{"formula": "C9H5ClCrO3", "sg": "P212121", "xc": "r2SCAN+rVV10", "Bader partial charge averaged over Cr sites [e]": 1.18, "Bader partial charge averaged over H sites [e]": 0.13, "Bader partial charge averaged over C sites [e]": 0.23, "Bader partial charge averaged over O sites [e]": -1.23, "Bader partial charge averaged over Cl sites [e]": -0.19}
{"formula": "tetragonal In-Ga-Al compound InGa₂Al₂", "sg": "P4/mbm, No. 127", "xc": "DFT-r2SCAN", "unscreened free-carrier plasma energy ħω_p [eV]": 9.14, "lowest principal unscreened plasma frequency [eV]": 7.94, "position of the lowest plasmon resonance [eV]": 13.40, "plasmonic figure of merit −ε′/ε″ at 633 nm": 2.7, "absorptance averaged over the solar spectrum in the opaque limit [%]": 10, "T_lum (film thickness 10 nm) [%]": 9}